Calculated properties

Calculations on I-42d AgAlS2(101) on F-43m NbRuSb(110) with r²SCAN+rVV10 yield an interfacial work of separation of 1.68 J/m², a minimum interfacial distance of 2.45 Å and a dipole-induced potential shift at the interface of 0.486 eV.

With r²SCAN+rVV10, we obtain for the Pnma BeAl$_{2}$O$_{4}$(101)/Cmcm Ta$_{3}$N$_{5}$(110) interface an interfacial work of separation of 2.12 J/m², a minimum interfacial distance of 1.64 Å and a dipole-induced potential shift at the interface of -0.00114 eV.